Calculated properties

r2SCAN gives LaPd2In3 (P6/mmm) a shortest Pd–In distance of 2.81 Å and a shortest La–Pd distance of 3.38 Å.